Simulation summary

A 2D sheet of La2OSe2 was studied in DFT-PBE, where its mean 2D Young's modulus equals 152.7 N/m.

A 2D sheet of tungsten telluride (WTe2) was studied in DFT-r2SCAN, where its mean 2D Young's modulus equals 92.09 N/m.

Within rev-vdW-DF2, a 2D sheet of molybdenum(IV) sulfide (MoS2) is found to have a mean 2D Young's modulus of 129.0 N/m.

A 2D sheet of zinc(II) oxide (ZnO) was studied in DFT-PBE, where its mean 2D Young's modulus equals 52.74 N/m.

Within PET-OMat-S (machine-learned potential), a 2D sheet of indium(II) telluride (InTe) is found to have a mean 2D Young's modulus of 37.37 N/m.

Within PET-OMAD-S (machine-learned potential), a sheet of GaN is found to have a mean 2D Young's modulus of 105.5 N/m.

Within CHGNet 0.3.0 (machine-learned potential), a sheet of SnS2 is found to have a mean 2D Young's modulus of 28.53 N/m.